At the r2SCAN+D3(BJ) level, H (Cmmm) (+0.75% shear strain between [010] and [100]) shows a mean distance to the nearest neighbour of 0.741 Å, a shortest distance from H to its first shell of neighbours of 0.741 Å and a longest distance from H to its first shell of neighbours of 0.741 Å.
At the DFT-PBEsol level, FeSb2 (Pnnm, No. 58) (in the unit cell of RuSb2) shows a mean distance to the nearest neighbour of 2.597 Å and a mean distance from the Fe site to its 6 nearest neighbours of 2.612 Å.
At the rev-vdW-DF2 level, Ge2Y2Te5 (P-3m1, No. 164) (in the unit cell of Ge2Sb2Te5) shows a mean distance to the nearest neighbour of 2.975 Å and a mean distance from the Y site to its 6 nearest neighbours of 3.072 Å.
According to DFT-PBE, CaGaGeH (P3m1) (-1% biaxial strain in the (0001) plane) (remark: doubtful) has a mean distance to the nearest neighbour of 2.093 Å.
At the DFT-r2SCAN level, KAgBr2 (P-3m1) (on the lattice of KAgCl2) shows a mean distance to the nearest neighbour of 2.886 Å and a mean distance from the Br site to its 6 nearest neighbours of 2.953 Å.
At the DFT-PBE level, CrWMoC2 (R3m, No. 160) (in the unit cell of TiWMoC2) shows a mean distance to the nearest neighbour of 2.092 Å and a mean distance from the Cr site to its 3 nearest neighbours of 1.969 Å.
At the DFT-PBEsol level, GeO2 (P6222, No. 180) (in the unit cell of TiO2) shows a mean distance to the nearest neighbour of 1.806 Å and a mean distance from the Ge site to its 4 nearest neighbours of 1.806 Å.
At the DFT-PBEsol level, YBa2NbO6 (P4/mmm, No. 123) (in the unit cell of ScBa2NbO6) shows a mean distance to the nearest neighbour of 2.161 Å and a mean distance from the Y site to its 6 nearest neighbours of 2.112 Å.
At the DFT-PBE level, ordered Al0.625Ga0.375N (P-4, No. 81) (-3.6% biaxial strain parallel to (100), zero out-of-plane strain) shows a mean distance to the nearest neighbour of 1.870 Å, a shortest distance from Al to its first shell of neighbours of 1.856 Å and a longest distance from Al to its first shell of neighbours of 1.866 Å.
According to DFT-PBE, Ir3Pt (Cmmm, No. 65) (ε = +2.4% along [100], all other strain components zero) has a mean distance to the nearest neighbour of 2.764 Å, a shortest distance from Ir to its first shell of neighbours of 2.764 Å and a longest distance from Ir to its first shell of neighbours of 2.814 Å.
At the DFT-r2SCAN level, Zn2SnGeO6 (C2/m, No. 12) (ε = +2% along [001], all other strain components zero) shows a mean distance to the nearest neighbour of 1.920 Å, a shortest distance from Ge to its first shell of neighbours of 1.846 Å and a longest distance from Ge to its first shell of neighbours of 1.990 Å.
At the DFT-PBE level, Ge2SiN4 (Cc, No. 9) ([100], [010] shear strain component = +1.2%) shows a mean distance to the nearest neighbour of 1.793 Å, a shortest distance from Si to its first shell of neighbours of 1.753 Å and a longest distance from Si to its first shell of neighbours of 1.790 Å.
According to DFT-PBEsol, a freestanding sheet of WSe2 has a mean distance to the nearest neighbour of 2.525 Å, a height between the outermost atoms of 3.349 Å, a lattice constant a of 3.273 Å and a mean distance from the Se site to its 3 nearest neighbours of 2.525 Å.
At the DFT-PBE level, a freestanding sheet of Zr2S2SeTe (+3% equibiaxial in-plane strain) shows a mean distance to the nearest neighbour of 2.668 Å, a height between the outermost atoms of 3.183 Å, a shortest distance from Zr to its first shell of neighbours of 2.573 Å and a longest distance from Zr to its first shell of neighbours of 2.957 Å.
At the PBE+D3(BJ) level, SnSSe (P3m1, No. 156) (in the unit cell of PtSSe) shows a mean distance to the nearest neighbour of 2.565 Å and a mean distance from the Sn site to its 6 nearest neighbours of 2.572 Å.
According to DFT-PBE, a freestanding sheet of MoTe2 (+1.5% in-plane uniaxial strain perpendicular to the shortest lattice vector, other dimensions fixed) has a mean distance to the nearest neighbour of 2.743 Å, a height between the outermost atoms of 4.104 Å, a shortest distance from Mo to its first shell of neighbours of 2.700 Å and a longest distance from Mo to its first shell of neighbours of 2.924 Å.
According to DFT-PBE, Pb2NbTiO6 (P4/mmm, No. 123) (ε = +3% along [110], all other strain components zero) has a mean distance to the nearest neighbour of 2.175 Å, a shortest distance from O to its first shell of neighbours of 2.004 Å and a longest distance from O to its first shell of neighbours of 2.046 Å.
At the DFT-PBEsol level, ordered Ga1.5Al0.5O3 (R3, No. 146) (ε = +1.5% along [0001], all other strain components zero) shows a mean distance to the nearest neighbour of 1.916 Å, a shortest distance from O to its first shell of neighbours of 1.891 Å and a longest distance from O to its first shell of neighbours of 2.111 Å.
According to DFT-PBE, monoclinic WO3 (P21/c, No. 14) ([100], [010] shear strain component = +3.6%) has a mean distance to the nearest neighbour of 1.812 Å, a shortest distance from W to its first shell of neighbours of 1.787 Å and a longest distance from W to its first shell of neighbours of 2.153 Å.
At the rev-vdW-DF2 level, ordered TlCl0.5I0.5 (Amm2, No. 38) (-2.4% biaxial strain parallel to (001), zero out-of-plane strain) shows a mean distance to the nearest neighbour of 3.143 Å, a shortest distance from I to its first shell of neighbours of 3.246 Å and a longest distance from I to its first shell of neighbours of 3.733 Å.
At the DFT (LDA) level, CdPbPF (P-6m2, No. 187) (in the unit cell of CdHgPF) shows a mean distance to the nearest neighbour of 2.452 Å and a mean distance from the Pb site to its 5 nearest neighbours of 2.512 Å.
According to DFT-r2SCAN, ZrHfCN (Cm) (on the lattice of TiHfCN) has a mean distance to the nearest neighbour of 2.201 Å and a mean distance from the Zr site to its 6 nearest neighbours of 2.231 Å.
According to DFT-r2SCAN, PbS2 (I4/mcm, No. 140) (+1% biaxial strain parallel to (100), zero out-of-plane strain) has a mean distance to the nearest neighbour of 2.420 Å, a shortest distance from S to its first shell of neighbours of 2.075 Å and a longest distance from S to its first shell of neighbours of 2.075 Å.
At the rev-vdW-DF2 level, PtReS4 (P2/m, No. 10) (in the unit cell of PtReSe4) shows a mean distance to the nearest neighbour of 2.427 Å and a mean distance from the S site to its 3 nearest neighbours of 2.446 Å.